DFT results

At the r2SCAN level, Cu3AsSe4 (P-43m) shows a cell volume per atom of 21.5 Å3/atom.